First-principles data

According to r²SCAN+SOC, NbTa2Fe3 [P4/mmm] has a net spin moment of 0.52 μ_B/atom.
At the r²SCAN+D3(BJ)-ATM level, C10H12Br2CuN4O2 [P-1, #2] (at 2 GPa) shows a net spin moment of 0.03 μ_B/atom.